First-principles data

r²SCAN run on NaPt (space group P63/mmc, #194) finished: formation energy = -0.33 eV atom⁻¹
r2SCAN+U run on NaCaCo2F7 (space group Imma, #74) finished: formation energy = -2.98 eV atom⁻¹
PBE run on RbAg (space group Pm-3m, #221) finished: formation energy = 0.10 eV atom⁻¹
r²SCAN run on SrAgP (space group I41md, #109) finished: formation energy = -0.83 eV atom⁻¹
r2SCAN+rVV10 run on KVAs (space group P4/nmm, #129) finished: formation energy = -0.51 eV atom⁻¹
PBE run on Fe2TiSb (space group Fm-3m) finished: formation energy = -0.26 eV atom⁻¹
r²SCAN run on Y2PtTl (space group P4/mmm, #123) finished: formation energy = -0.92 eV atom⁻¹
r²SCAN run on Mg2ScRuO6 (space group P1, #1) finished: formation energy = -2.53 eV atom⁻¹
r²SCAN run on Co2Mn2O5(OH)3 (space group Pm, #6) finished: formation energy = -1.49 eV atom⁻¹
r2SCAN+U run on PbMnF6 (space group R-3, #148) finished: formation energy = -2.46 eV atom⁻¹
PBEsol run on Ba2SrWO6 (space group P21/c, #14) finished: formation energy = -2.83 eV atom⁻¹
r2SCAN+rVV10 run on Pb7Hg3S10 (space group C2/m) finished: formation energy = -0.53 eV atom⁻¹
r²SCAN run on NbBeC (space group P-6m2, #187) finished: formation energy = -0.25 eV atom⁻¹
r²SCAN run on Y2UN3 (space group Immm, #71) finished: formation energy = -1.82 eV atom⁻¹
PBE run on LiMnVO4 (space group Cmcm, #63) finished: formation energy = -2.13 eV atom⁻¹
r²SCAN run on Rb2CoFeS4 (space group C2, #5) finished: formation energy = -0.94 eV atom⁻¹